Relaxed structures from a DFT study of Al substituting for Ni at the Σ3 (111)[1-10] symmetric tilt grain boundary in fluorite NiSi2

They can include metastable forms and reference structures, such as a clean host or a free molecule. Learned potentials proposed many of the starting structures, and made any amorphous part.

A slab (70 Ni and 140 Si atoms), relaxed in r2SCAN with the first 14 atoms held:
210
Lattice="9.5214 -3.2983 0 7.6171 6.5966 0 0 0 43.03" pbc="T T F"
Si 1.901 0.006 20.323
Si 5.709 0.006 20.323
Si 9.518 0.006 20.323
Si 13.326 0.006 20.323
Si 7.613 3.304 20.323
Si 11.422 3.304 20.323
Si 15.231 3.304 20.323
Si 1.901 0.006 22.709
Si 5.709 0.006 22.709
Si 9.518 0.006 22.709
Si 13.326 0.006 22.709
Si 7.613 3.304 22.709
Si 11.422 3.304 22.709
Si 15.231 3.304 22.709
Ni 3.815 1.111 5.208
Si 2.028 0.079 6.378
Si 5.607 0.078 6.377
Si 3.82 3.179 6.378
Si 9.522 0.012 6.457
Si 7.631 3.321 6.456
Si 11.442 3.304 6.456
Si 15.244 3.311 6.456
Ni 9.548 -2.191 7.157
Ni 7.612 1.118 7.157
Ni 11.438 1.1 7.158
Ni 5.707 4.4 7.156
Ni 9.541 4.423 7.158
Ni 13.336 4.431 7.156
Ni 3.818 1.114 7.495
Si 7.623 -1.08 7.837
Si 13.337 2.208 7.837
Si 7.632 5.513 7.838
Si 3.82 -1.105 7.921
Si 11.416 -1.076 7.921
Si 5.74 2.226 7.92
Si 9.531 2.214 7.856
Si 9.529 -2.186 9.444
Si 7.622 1.111 9.444
Si 11.433 1.107 9.445
Si 5.722 4.407 9.443
Si 9.53 4.41 9.445
Si 13.335 4.406 9.443
Si 3.816 1.11 9.653
Ni 7.622 -1.088 10.233
Ni 9.529 2.209 10.237
Ni 13.339 2.207 10.233
Ni 7.627 5.51 10.234
Ni 3.815 -1.122 10.3
Ni 11.405 -1.071 10.3
Ni 5.751 2.225 10.3
Si 1.901 0.008 11.03
Si 5.728 0.003 11.029
Si 9.507 0.019 11.031
Si 13.34 0.021 11.029
Si 7.642 3.323 11.031
Si 11.436 3.286 11.03
Si 15.241 3.309 10.998
Si 3.81 -1.107 12.602
Si 7.619 -1.089 12.565
Si 11.414 -1.08 12.602
Si 5.731 2.216 12.602
Si 9.523 2.208 12.569
Si 13.332 2.208 12.565
Si 7.62 5.506 12.565
Ni 15.236 3.309 13.337
Ni 1.903 0.01 13.359
Ni 5.717 0.008 13.359
Ni 9.506 0.019 13.37
Ni 13.334 0.013 13.359
Ni 7.636 3.32 13.37
Ni 11.429 3.289 13.369
Si 9.518 -2.186 14.124
Si 3.81 1.11 14.125
Si 7.612 1.119 14.137
Si 11.423 1.1 14.137
Si 5.719 4.412 14.124
Si 9.534 4.41 14.137
Si 13.332 4.403 14.124
Si 1.901 0.008 15.704
Si 5.712 0.009 15.705
Si 9.514 0.012 15.711
Si 13.328 0.01 15.705
Si 7.621 3.311 15.711
Si 11.424 3.301 15.71
Si 15.232 3.307 15.693
Ni 9.516 -2.19 16.427
Ni 3.806 1.108 16.427
Ni 7.61 1.112 16.441
Ni 11.422 1.103 16.44
Ni 5.711 4.409 16.427
Ni 9.525 4.409 16.44
Ni 13.329 4.404 16.427
Si 3.811 -1.088 17.223
Si 7.614 -1.089 17.222
Si 11.422 -1.095 17.223
Si 5.707 2.212 17.223
Si 9.519 2.209 17.225
Si 13.328 2.207 17.222
Si 7.615 5.508 17.222
Si 9.518 -2.196 18.881
Si 3.806 1.103 18.88
Si 7.614 1.103 18.888
Si 11.423 1.102 18.887
Si 5.71 4.402 18.881
Si 9.52 4.402 18.887
Si 13.328 4.401 18.881
Ni 3.808 -1.095 19.449
Ni 7.615 -1.096 19.448
Ni 11.423 -1.097 19.449
Ni 5.708 2.204 19.449
Ni 13.328 2.203 19.448
Ni 7.614 5.501 19.448
Ni 9.519 2.203 19.451
Ni 3.806 -1.096 23.583
Ni 7.615 -1.095 23.583
Ni 11.422 -1.095 23.583
Ni 5.711 2.203 23.583
Ni 9.519 2.203 23.582
Ni 13.327 2.203 23.583
Ni 7.615 5.5 23.583
Si 9.519 -2.196 24.149
Si 3.806 1.103 24.146
Si 7.615 1.103 24.149
Si 11.423 1.103 24.149
Si 5.71 4.401 24.148
Si 9.519 4.4 24.149
Si 13.328 4.401 24.148
Si 3.807 -1.091 25.809
Si 7.615 -1.089 25.809
Si 11.423 -1.089 25.809
Si 5.713 2.209 25.809
Si 9.52 2.208 25.808
Si 13.328 2.207 25.809
Si 7.617 5.506 25.809
Ni 9.518 -2.19 26.599
Ni 3.807 1.109 26.593
Ni 7.617 1.109 26.602
Ni 11.422 1.109 26.602
Ni 5.712 4.408 26.599
Ni 9.52 4.405 26.602
Ni 13.329 4.405 26.599
Si 1.904 0.009 27.323
Si 5.711 0.009 27.323
Si 9.52 0.007 27.33
Si 13.329 0.009 27.323
Si 7.616 3.308 27.33
Si 11.426 3.307 27.33
Si 15.233 3.307 27.329
Si 9.525 -2.189 28.901
Si 3.812 1.112 28.896
Si 7.625 1.11 28.905
Si 11.429 1.115 28.904
Si 5.716 4.411 28.902
Si 9.523 4.407 28.905
Si 13.336 4.411 28.901
Ni 1.91 0.009 29.664
Ni 5.718 0.014 29.664
Ni 9.531 0.006 29.679
Ni 13.333 0.013 29.664
Ni 7.616 3.309 29.68
Ni 11.433 3.316 29.678
Ni 15.239 3.31 29.677
Si 9.527 2.209 30.444
Si 3.816 -1.079 30.456
Si 7.618 -1.087 30.451
Si 11.438 -1.096 30.456
Si 5.708 2.206 30.458
Si 13.334 2.206 30.451
Si 7.625 5.509 30.45
Si 1.917 0.012 31.997
Si 5.721 0.013 31.998
Si 9.54 0.006 32.012
Si 3.818 3.308 31.998
Si 7.617 3.306 32.012
Si 11.437 3.32 32.011
Si 15.244 3.31 32.009
Ni 3.821 -1.068 32.78
Ni 7.631 -1.088 32.767
Ni 11.453 -1.098 32.782
Ni 5.705 2.201 32.784
Ni 9.533 2.211 32.756
Ni 13.339 2.213 32.766
Ni 7.626 5.507 32.765
Si 9.534 -2.184 33.542
Si 7.624 1.116 33.538
Si 11.434 1.104 33.538
Si 5.726 4.407 33.542
Si 9.539 4.412 33.536
Si 13.336 4.41 33.543
Si 3.818 1.111 33.705
Si 7.625 -1.068 35.147
Si 9.536 2.217 35.123
Si 13.335 2.203 35.146
Si 7.648 5.513 35.144
Si 11.547 -1.152 35.179
Si 3.833 -0.952 35.178
Si 5.613 2.16 35.178
Ni 9.546 -2.183 35.814
Ni 7.605 1.142 35.811
Ni 11.43 1.081 35.812
Ni 5.722 4.406 35.813
Ni 9.571 4.425 35.809
Ni 13.339 4.424 35.815
Si 1.968 0.046 36.54
Si 5.681 0.041 36.543
Si 9.505 0.023 36.516
Si 3.826 3.255 36.542
Si 7.656 3.338 36.515
Si 11.45 3.283 36.516
Si 15.25 3.314 36.534

A slab (1 Al, 69 Ni and 140 Si atoms), relaxed in r2SCAN with the first 14 atoms held:
210
Lattice="9.5214 -3.2983 0 7.6171 6.5966 0 0 0 43.03" pbc="T T F"
Si 1.901 0.006 20.323
Si 5.709 0.006 20.323
Si 9.518 0.006 20.323
Si 13.326 0.006 20.323
Si 7.613 3.304 20.323
Si 11.422 3.304 20.323
Si 15.231 3.304 20.323
Si 1.901 0.006 22.709
Si 5.709 0.006 22.709
Si 9.518 0.006 22.709
Si 13.326 0.006 22.709
Si 7.613 3.304 22.709
Si 11.422 3.304 22.709
Si 15.231 3.304 22.709
Si 1.922 0.017 6.485
Si 5.73 0.017 6.485
Si 9.539 0.017 6.485
Si 13.347 0.017 6.485
Si 7.634 3.316 6.485
Si 11.443 3.316 6.485
Si 15.252 3.316 6.485
Ni 9.537 -2.18 7.191
Ni 3.825 1.118 7.191
Ni 7.633 1.118 7.192
Ni 11.442 1.118 7.191
Ni 5.729 4.416 7.191
Ni 9.537 4.416 7.191
Ni 13.346 4.416 7.192
Si 3.825 -1.08 7.883
Si 7.633 -1.08 7.883
Si 11.442 -1.08 7.883
Si 5.729 2.218 7.884
Si 9.538 2.218 7.883
Si 13.346 2.218 7.883
Si 7.633 5.516 7.883
Si 9.535 -2.185 9.472
Si 3.822 1.114 9.472
Si 7.631 1.114 9.472
Si 11.439 1.114 9.472
Si 5.726 4.412 9.472
Si 9.535 4.412 9.472
Si 13.343 4.412 9.472
Ni 3.822 -1.085 10.254
Ni 7.63 -1.085 10.255
Ni 11.439 -1.085 10.254
Ni 5.726 2.213 10.254
Ni 9.535 2.213 10.254
Ni 13.343 2.213 10.255
Ni 7.63 5.511 10.254
Si 1.916 0.014 11.026
Si 5.725 0.014 11.026
Si 9.533 0.014 11.026
Si 13.342 0.014 11.026
Si 7.629 3.312 11.026
Si 11.438 3.312 11.026
Si 15.246 3.312 11.026
Si 3.815 -1.088 12.578
Si 7.623 -1.088 12.578
Si 11.432 -1.088 12.578
Si 5.719 2.21 12.578
Si 9.528 2.21 12.578
Si 13.336 2.21 12.578
Si 7.623 5.508 12.578
Ni 1.911 0.012 13.357
Ni 5.719 0.012 13.357
Ni 9.527 0.012 13.357
Ni 13.336 0.012 13.357
Ni 7.623 3.31 13.357
Ni 11.432 3.31 13.357
Ni 15.24 3.31 13.357
Si 9.527 -2.187 14.129
Si 3.814 1.112 14.129
Si 7.622 1.111 14.129
Si 11.431 1.112 14.129
Si 5.718 4.41 14.129
Si 9.527 4.41 14.129
Si 13.335 4.41 14.129
Si 1.904 0.009 15.703
Si 5.712 0.009 15.703
Si 9.521 0.009 15.703
Si 13.329 0.009 15.703
Si 7.617 3.307 15.703
Si 11.425 3.307 15.703
Si 15.234 3.307 15.703
Ni 9.52 -2.19 16.432
Ni 3.807 1.108 16.432
Ni 7.616 1.108 16.432
Ni 11.424 1.108 16.432
Ni 5.711 4.406 16.432
Ni 9.52 4.406 16.432
Ni 13.329 4.406 16.432
Si 3.807 -1.09 17.223
Si 7.616 -1.09 17.223
Si 11.424 -1.09 17.223
Si 5.712 2.208 17.223
Si 9.52 2.208 17.223
Si 13.329 2.208 17.223
Si 7.616 5.506 17.223
Si 9.519 -2.196 18.883
Si 3.806 1.103 18.882
Si 7.614 1.103 18.883
Si 11.423 1.103 18.883
Si 5.71 4.401 18.883
Si 9.518 4.401 18.883
Si 13.327 4.401 18.883
Ni 3.806 -1.096 19.449
Ni 7.615 -1.096 19.448
Ni 11.423 -1.095 19.449
Ni 5.71 2.203 19.449
Ni 9.518 2.203 19.448
Ni 13.327 2.203 19.448
Ni 7.614 5.501 19.449
Ni 3.807 -1.095 23.585
Ni 7.614 -1.096 23.585
Ni 11.423 -1.095 23.586
Ni 5.71 2.203 23.585
Ni 9.519 2.202 23.585
Ni 13.328 2.203 23.585
Ni 7.614 5.501 23.585
Si 7.614 1.103 24.148
Si 9.52 4.401 24.148
Si 9.519 -2.195 24.151
Si 3.807 1.104 24.15
Si 11.424 1.103 24.15
Si 5.71 4.401 24.151
Si 13.327 4.401 24.151
Si 3.807 -1.089 25.811
Si 7.613 -1.091 25.811
Si 11.424 -1.089 25.813
Si 5.711 2.209 25.811
Si 9.52 2.208 25.811
Si 13.329 2.207 25.812
Si 7.614 5.508 25.812
Ni 9.517 -2.189 26.605
Ni 3.808 1.109 26.605
Ni 7.615 1.107 26.599
Ni 11.424 1.109 26.605
Ni 5.711 4.407 26.605
Ni 9.519 4.406 26.598
Ni 13.327 4.404 26.605
Si 1.904 0.009 27.322
Si 5.713 0.007 27.326
Si 9.521 0.009 27.329
Si 13.329 0.009 27.329
Si 7.617 3.306 27.326
Si 11.423 3.308 27.332
Si 15.232 3.307 27.333
Si 9.523 -2.185 28.907
Si 3.814 1.111 28.906
Si 7.62 1.11 28.904
Si 11.43 1.113 28.909
Si 5.715 4.411 28.909
Si 9.522 4.409 28.902
Si 13.331 4.405 28.909
Ni 1.907 0.009 29.659
Ni 5.721 0.006 29.667
Ni 9.528 0.013 29.673
Ni 13.334 0.013 29.673
Ni 7.618 3.307 29.668
Ni 11.423 3.313 29.68
Ni 15.236 3.31 29.682
Si 7.625 5.505 30.447
Si 3.811 -1.079 30.458
Si 7.625 -1.087 30.459
Si 11.434 -1.095 30.453
Si 5.712 2.201 30.453
Si 9.52 2.209 30.457
Si 13.328 2.209 30.457
Si 1.914 0.02 32
Si 5.724 0.009 32.008
Si 9.534 0.013 32.011
Si 3.819 3.306 32.017
Si 7.618 3.31 32.005
Si 11.43 3.318 32.017
Si 15.24 3.309 32.019
Ni 3.815 -1.064 32.772
Ni 7.642 -1.088 32.771
Ni 11.439 -1.091 32.761
Ni 5.721 2.2 32.76
Ni 9.518 2.215 32.771
Ni 13.33 2.219 32.767
Ni 7.627 5.506 32.75
Si 5.721 4.408 33.544
Si 9.538 -2.195 33.569
Si 7.616 1.11 33.574
Si 11.428 1.106 33.553
Si 9.531 4.413 33.559
Si 13.34 4.41 33.559
Si 3.816 1.135 33.76
Si 11.484 -1.132 35.143
Si 3.824 -1.005 35.129
Si 5.665 2.163 35.144
Si 9.516 2.208 35.149
Si 7.622 5.48 35.143
Si 7.655 -1.107 35.162
Si 13.325 2.202 35.182
Ni 9.575 -2.237 35.848
Ni 11.402 1.082 35.819
Ni 5.713 4.383 35.806
Ni 9.56 4.43 35.84
Ni 13.34 4.45 35.832
Ni 7.594 1.098 35.856
Si 7.632 3.325 36.547
Si 11.454 3.279 36.539
Si 9.507 -0.018 36.552
Si 2.096 0.1 36.582
Si 5.548 0.097 36.587
Si 15.242 3.288 36.566
Al 3.814 3.149 36.726
Si 3.82 0.988 37.978

A slab (70 Ni and 140 Si atoms), relaxed in r2SCAN with the first 14 atoms held:
210
Lattice="9.5214 -3.2983 0 7.6171 6.5966 0 0 0 43.03" pbc="T T F"
Si 1.901 0.006 20.323
Si 5.709 0.006 20.323
Si 9.518 0.006 20.323
Si 13.326 0.006 20.323
Si 7.613 3.304 20.323
Si 11.422 3.304 20.323
Si 15.231 3.304 20.323
Si 1.901 0.006 22.709
Si 5.709 0.006 22.709
Si 9.518 0.006 22.709
Si 13.326 0.006 22.709
Si 7.613 3.304 22.709
Si 11.422 3.304 22.709
Si 15.231 3.304 22.709
Si 1.921 0.017 6.49
Si 5.729 0.017 6.49
Si 9.538 0.017 6.489
Si 13.346 0.017 6.489
Si 7.634 3.315 6.489
Si 11.442 3.315 6.489
Si 15.251 3.315 6.489
Ni 9.536 -2.181 7.196
Ni 3.824 1.118 7.197
Ni 7.632 1.118 7.196
Ni 11.441 1.118 7.196
Ni 5.728 4.416 7.196
Ni 9.536 4.416 7.197
Ni 13.345 4.416 7.196
Si 3.824 -1.081 7.888
Si 7.633 -1.081 7.888
Si 11.441 -1.081 7.888
Si 5.728 2.218 7.888
Si 9.537 2.217 7.888
Si 13.345 2.218 7.888
Si 7.632 5.516 7.888
Si 9.534 -2.185 9.477
Si 3.821 1.113 9.477
Si 7.63 1.113 9.477
Si 11.438 1.113 9.477
Si 5.725 4.412 9.477
Si 9.534 4.412 9.477
Si 13.343 4.412 9.477
Ni 3.821 -1.086 10.259
Ni 7.63 -1.086 10.259
Ni 11.438 -1.086 10.259
Ni 5.725 2.213 10.259
Ni 9.534 2.213 10.259
Ni 13.342 2.213 10.259
Ni 7.63 5.511 10.259
Si 1.915 0.013 11.029
Si 5.724 0.013 11.029
Si 9.533 0.013 11.029
Si 13.341 0.013 11.029
Si 7.628 3.312 11.029
Si 11.437 3.312 11.029
Si 15.245 3.312 11.029
Si 3.814 -1.089 12.582
Si 7.623 -1.088 12.582
Si 11.431 -1.088 12.582
Si 5.718 2.21 12.582
Si 9.527 2.21 12.582
Si 13.335 2.21 12.582
Si 7.623 5.508 12.582
Ni 1.91 0.012 13.36
Ni 5.718 0.012 13.36
Ni 9.527 0.012 13.36
Ni 13.335 0.012 13.36
Ni 7.623 3.31 13.36
Ni 11.431 3.31 13.36
Ni 15.24 3.31 13.36
Si 9.526 -2.187 14.131
Si 3.813 1.111 14.13
Si 7.622 1.111 14.131
Si 11.43 1.111 14.131
Si 5.717 4.409 14.131
Si 9.526 4.41 14.13
Si 13.335 4.409 14.13
Si 1.903 0.008 15.705
Si 5.712 0.008 15.705
Si 9.52 0.008 15.705
Si 13.329 0.009 15.705
Si 7.616 3.307 15.705
Si 11.425 3.307 15.705
Si 15.233 3.307 15.705
Ni 9.519 -2.191 16.433
Ni 3.807 1.108 16.432
Ni 7.615 1.108 16.433
Ni 11.424 1.108 16.433
Ni 5.711 4.406 16.433
Ni 9.519 4.406 16.433
Ni 13.328 4.406 16.433
Si 3.807 -1.09 17.223
Si 7.615 -1.09 17.224
Si 11.424 -1.09 17.223
Si 5.711 2.208 17.223
Si 9.52 2.208 17.224
Si 13.328 2.208 17.224
Si 7.616 5.506 17.224
Si 9.518 -2.195 18.884
Si 3.805 1.103 18.883
Si 7.614 1.103 18.884
Si 11.423 1.103 18.883
Si 5.71 4.401 18.884
Si 9.518 4.401 18.883
Si 13.327 4.401 18.884
Ni 3.806 -1.095 19.448
Ni 7.614 -1.096 19.449
Ni 11.423 -1.096 19.449
Ni 5.71 2.203 19.449
Ni 9.518 2.203 19.449
Ni 13.327 2.203 19.45
Ni 7.614 5.501 19.449
Ni 3.806 -1.095 23.581
Ni 7.614 -1.095 23.583
Ni 11.423 -1.093 23.586
Ni 5.712 2.203 23.58
Ni 9.519 2.202 23.585
Ni 13.326 2.203 23.582
Ni 7.615 5.501 23.584
Si 9.519 -2.195 24.149
Si 3.807 1.104 24.147
Si 5.709 4.402 24.148
Si 9.519 4.4 24.15
Si 13.327 4.4 24.15
Si 7.615 1.103 24.15
Si 11.424 1.104 24.155
Si 3.805 -1.089 25.808
Si 7.615 -1.092 25.809
Si 11.423 -1.084 25.812
Si 5.714 2.21 25.806
Si 9.52 2.206 25.811
Si 13.326 2.209 25.808
Si 7.615 5.506 25.81
Ni 9.52 -2.191 26.6
Ni 3.81 1.113 26.59
Ni 7.615 1.105 26.602
Ni 11.425 1.113 26.616
Ni 5.708 4.407 26.597
Ni 9.518 4.405 26.6
Ni 13.324 4.407 26.597
Si 1.909 0.011 27.321
Si 5.709 0.009 27.329
Si 9.52 0.008 27.331
Si 13.329 0.008 27.332
Si 7.613 3.307 27.322
Si 11.424 3.312 27.338
Si 15.229 3.308 27.322
Si 9.527 -2.188 28.901
Si 3.816 1.114 28.893
Si 7.622 1.107 28.905
Si 11.429 1.121 28.918
Si 5.707 4.411 28.901
Si 9.518 4.406 28.902
Si 13.329 4.409 28.901
Ni 1.921 0.012 29.658
Ni 5.715 0.01 29.673
Ni 9.532 0.005 29.679
Ni 13.33 0.01 29.681
Ni 7.604 3.306 29.664
Ni 11.427 3.327 29.696
Ni 15.234 3.312 29.666
Si 7.622 -1.091 30.448
Si 9.515 2.213 30.435
Si 7.628 5.511 30.422
Si 3.816 -1.076 30.478
Si 11.436 -1.094 30.464
Si 5.707 2.203 30.463
Si 13.332 2.211 30.455
Si 1.927 0.011 31.988
Si 5.725 0.001 32.007
Si 9.539 0.009 32.011
Si 13.337 0.009 32.022
Si 7.603 3.306 31.995
Si 11.433 3.322 32.035
Si 15.236 3.303 31.998
Ni 9.507 2.215 32.735
Ni 7.636 5.513 32.715
Ni 3.823 -1.066 32.83
Ni 7.637 -1.097 32.756
Ni 11.442 -1.105 32.798
Ni 5.713 2.189 32.794
Ni 13.337 2.207 32.77
Si 9.536 -2.194 33.543
Si 7.625 1.104 33.548
Si 11.419 1.123 33.538
Si 5.731 4.418 33.528
Si 9.518 4.408 33.537
Si 3.817 1.134 33.648
Si 13.356 4.385 33.565
Si 7.663 -1.106 35.11
Si 9.477 2.248 35.107
Si 7.649 5.522 35.067
Si 11.448 -1.052 35.209
Si 3.839 -1.006 35.211
Si 5.691 2.234 35.208
Si 13.329 2.153 35.234
Ni 9.567 -2.19 35.827
Ni 7.58 1.104 35.825
Ni 11.315 1.18 35.771
Ni 9.549 4.442 35.817
Ni 13.362 4.427 35.831
Ni 5.816 4.469 35.763
Ni 3.811 3.153 36.033
Si 9.503 0.031 36.519
Si 7.639 3.337 36.518
Si 11.447 3.316 36.543
Si 15.259 3.31 36.521
Si 1.774 -0.069 36.714
Si 5.836 -0.073 36.705
Si 3.805 1.089 36.654

A slab (70 Ni and 140 Si atoms), relaxed in r2SCAN with the first 14 atoms held:
210
Lattice="9.5214 -3.2983 0 7.6171 6.5966 0 0 0 43.03" pbc="T T F"
Si 1.901 0.006 20.323
Si 5.709 0.006 20.323
Si 9.518 0.006 20.323
Si 13.326 0.006 20.323
Si 7.613 3.304 20.323
Si 11.422 3.304 20.323
Si 15.231 3.304 20.323
Si 1.901 0.006 22.709
Si 5.709 0.006 22.709
Si 9.518 0.006 22.709
Si 13.326 0.006 22.709
Si 7.613 3.304 22.709
Si 11.422 3.304 22.709
Si 15.231 3.304 22.709
Si 1.921 0.017 6.491
Si 5.73 0.017 6.491
Si 9.538 0.017 6.491
Si 13.347 0.018 6.491
Si 7.634 3.316 6.491
Si 11.443 3.316 6.491
Si 15.251 3.316 6.491
Ni 9.537 -2.18 7.198
Ni 3.824 1.118 7.198
Ni 7.633 1.118 7.198
Ni 11.441 1.118 7.198
Ni 5.728 4.416 7.198
Ni 9.537 4.416 7.198
Ni 13.345 4.416 7.198
Si 3.824 -1.08 7.889
Si 7.633 -1.08 7.889
Si 11.441 -1.08 7.889
Si 5.729 2.218 7.889
Si 9.537 2.218 7.889
Si 13.346 2.218 7.889
Si 7.633 5.516 7.889
Si 9.535 -2.184 9.478
Si 3.822 1.114 9.478
Si 7.63 1.114 9.478
Si 11.439 1.114 9.478
Si 5.726 4.412 9.478
Si 9.535 4.412 9.478
Si 13.343 4.412 9.478
Ni 3.822 -1.085 10.26
Ni 7.63 -1.085 10.26
Ni 11.439 -1.085 10.26
Ni 5.726 2.213 10.26
Ni 9.534 2.213 10.26
Ni 13.343 2.213 10.26
Ni 7.63 5.511 10.26
Si 1.916 0.014 11.031
Si 5.725 0.014 11.031
Si 9.533 0.014 11.031
Si 13.342 0.014 11.031
Si 7.629 3.312 11.031
Si 11.437 3.312 11.031
Si 15.246 3.312 11.031
Si 3.815 -1.088 12.583
Si 7.623 -1.088 12.583
Si 11.432 -1.088 12.583
Si 5.719 2.21 12.583
Si 9.527 2.21 12.583
Si 13.336 2.21 12.583
Si 7.623 5.509 12.583
Ni 1.91 0.012 13.362
Ni 5.719 0.012 13.362
Ni 9.527 0.012 13.362
Ni 13.336 0.012 13.362
Ni 7.623 3.311 13.362
Ni 11.432 3.311 13.362
Ni 15.24 3.311 13.362
Si 9.527 -2.187 14.132
Si 3.814 1.112 14.131
Si 7.622 1.112 14.132
Si 11.431 1.112 14.132
Si 5.718 4.41 14.132
Si 9.527 4.41 14.132
Si 13.335 4.41 14.132
Si 1.903 0.009 15.706
Si 5.712 0.009 15.706
Si 9.52 0.009 15.706
Si 13.329 0.009 15.706
Si 7.616 3.307 15.706
Si 11.425 3.307 15.706
Si 15.233 3.307 15.706
Ni 9.52 -2.19 16.434
Ni 3.807 1.108 16.434
Ni 7.615 1.108 16.434
Ni 11.424 1.108 16.434
Ni 5.711 4.406 16.434
Ni 9.52 4.406 16.434
Ni 13.328 4.406 16.434
Si 3.807 -1.09 17.224
Si 7.616 -1.09 17.224
Si 11.424 -1.09 17.224
Si 5.711 2.208 17.224
Si 9.52 2.208 17.224
Si 13.329 2.208 17.224
Si 7.616 5.506 17.224
Si 9.518 -2.195 18.884
Si 3.805 1.103 18.884
Si 7.614 1.103 18.884
Si 11.422 1.103 18.884
Si 5.71 4.401 18.884
Si 9.518 4.401 18.884
Si 13.327 4.401 18.884
Ni 3.806 -1.096 19.449
Ni 7.614 -1.096 19.449
Ni 11.423 -1.095 19.449
Ni 5.71 2.203 19.449
Ni 9.518 2.203 19.449
Ni 13.327 2.203 19.449
Ni 7.614 5.501 19.449
Ni 3.806 -1.096 23.582
Ni 7.614 -1.095 23.582
Ni 11.423 -1.096 23.582
Ni 5.71 2.203 23.582
Ni 9.518 2.203 23.582
Ni 13.327 2.203 23.582
Ni 7.614 5.501 23.582
Si 9.518 -2.195 24.147
Si 3.805 1.103 24.147
Si 7.614 1.103 24.147
Si 11.423 1.103 24.147
Si 5.71 4.401 24.147
Si 9.518 4.401 24.147
Si 13.327 4.401 24.147
Si 3.807 -1.09 25.807
Si 7.616 -1.09 25.807
Si 11.424 -1.09 25.807
Si 5.711 2.208 25.807
Si 9.52 2.208 25.807
Si 13.328 2.208 25.807
Si 7.616 5.507 25.807
Ni 9.519 -2.19 26.596
Ni 3.807 1.108 26.596
Ni 7.615 1.108 26.596
Ni 11.424 1.108 26.596
Ni 5.711 4.407 26.596
Ni 9.52 4.406 26.596
Ni 13.328 4.406 26.596
Si 1.903 0.009 27.324
Si 5.712 0.009 27.325
Si 9.52 0.009 27.325
Si 13.329 0.009 27.324
Si 7.616 3.307 27.325
Si 11.425 3.307 27.325
Si 15.233 3.307 27.325
Si 9.526 -2.186 28.899
Si 3.813 1.112 28.899
Si 7.622 1.112 28.899
Si 11.43 1.112 28.899
Si 5.718 4.41 28.899
Si 9.526 4.41 28.899
Si 13.335 4.41 28.899
Ni 1.91 0.013 29.669
Ni 5.718 0.013 29.669
Ni 9.527 0.013 29.669
Ni 13.336 0.013 29.669
Ni 7.623 3.311 29.669
Ni 11.431 3.311 29.669
Ni 15.24 3.311 29.669
Si 3.814 -1.088 30.447
Si 7.623 -1.087 30.448
Si 11.431 -1.087 30.447
Si 5.719 2.211 30.447
Si 9.527 2.211 30.447
Si 13.336 2.211 30.447
Si 7.623 5.509 30.447
Si 1.916 0.014 32
Si 5.724 0.014 32
Si 9.533 0.015 32
Si 13.341 0.015 32
Si 7.629 3.313 32
Si 11.437 3.313 32
Si 15.246 3.313 32
Ni 3.821 -1.085 32.769
Ni 7.63 -1.084 32.77
Ni 11.438 -1.084 32.769
Ni 5.726 2.214 32.769
Ni 9.534 2.214 32.77
Ni 13.343 2.214 32.77
Ni 7.63 5.512 32.77
Si 9.534 -2.184 33.552
Si 3.821 1.115 33.55
Si 7.63 1.115 33.552
Si 11.438 1.114 33.552
Si 5.726 4.413 33.552
Si 9.534 4.413 33.552
Si 13.343 4.413 33.552
Si 3.824 -1.08 35.141
Si 7.633 -1.079 35.141
Si 11.441 -1.079 35.141
Si 5.729 2.219 35.14
Si 9.537 2.219 35.141
Si 13.345 2.219 35.141
Si 7.633 5.517 35.141
Ni 9.536 -2.18 35.832
Ni 3.824 1.119 35.83
Ni 7.632 1.119 35.832
Ni 11.441 1.119 35.832
Ni 5.728 4.417 35.832
Ni 9.537 4.417 35.832
Ni 13.345 4.417 35.832
Si 1.921 0.018 36.539
Si 5.729 0.018 36.539
Si 9.538 0.018 36.54
Si 13.347 0.018 36.539
Si 7.634 3.317 36.54
Si 11.442 3.317 36.54
Si 15.251 3.317 36.539
